First-principles data

Within LAK on r²SCAN geometries, an O atom (bonded to 1 In, 1 Ga and 2 Zn at 1.85 to 2.35 Å) in amorphous InGaZnO4 quenched at 3 K/ps (melt-quench model no. 7, without defects) (remark: such values missed their lab check; a learned potential made the glass) is found to have a quadrupole coupling C_Q of ¹⁷O of -2.68 MHz.